First-principles data

- ordered SnS₀.₅Te₀.₅ in P4/mmm, pressurized to 1 GPa: RPBE (remark: without LO-TO splitting) top optical phonon 98 cm⁻¹
- YPtBi in F-43m: PBE volume 25.5 Å³ per atom
- TiO2 in P3121, +2% biaxial strain in the (0001) plane: PBEsol lattice constant a 5.826 Å, lattice constant c 6.107 Å, density 2.216 g/cm³, mean distance to the nearest neighbour 1.813 Å, shortest distance from O to its first shell of neighbours 1.813 Å, longest distance from O to its first shell of neighbours 1.813 Å [lab value: unstrained TiO2 (phase not stated): density 4.2 g/cm³ (300 K)]
- magnetite (Fe3O4) in Fd-3m: r2SCAN density of states within about 0.4 eV of the Fermi level 0.430 states/eV per atom, largest spin moment on one atom 3.788 μB [lab value: ordered moment 3.82 μB (single crystal, for Fe, 298 K, A (tetrahedral) site, 1.2% Ti, room temperature uncertain)]
- gadolinium cuprate in I4/mmm, (001) biaxial strain, ε = +1.5%: PBE (remark: doubtful) density of states within about 0.2 eV of the Fermi level 0.123 states/eV per atom, spin polarisation near the Fermi level 14.51 %
- Sc2InAlN4 in P4/mmm: vdW-DF-cx computed band gap 0.83 eV
- ordered Sn₀.₅Si₁.₅GeC in Cm: PW91 density of states within about 0.2 eV of the Fermi level 0.098 states/eV per atom
- barium hafnium sulfide in P3m1: optB88-vdW computed band gap 1.46 eV
- MgZn₅S₃Se₃ in P3m1: revPBE mean electron mass 0.16 electron masses
- wurtz-stannite Li₂CdSnS₄, (010) biaxial strain, ε = +3%: SevenNet-0 (machine-learned potential) energy relative to the unstrained cell 8.168 meV/atom, mean in-plane stress, positive in tension 1.833 GPa
- GdCu₂P₂ in P4/nmm: PBE+U largest spin moment on one atom 6.900 μB
- Hf2ZrTiO8 in Pmm2, +2% biaxial strain in the (001) plane: PBE longest distance from Zr to its first shell of neighbours 2.095 Å, strain normal to the (001) plane -3.112 %